When P1 S4 Tl3 (space group #12) is calculated with r²SCAN+rVV10, the net magnetization is 0.00 μB/atom.
We ran hybrid DFT (HSE06) on LiMn2AgAs2 (space group P4222) and found that its net magnetization is 0.00 μB/atom.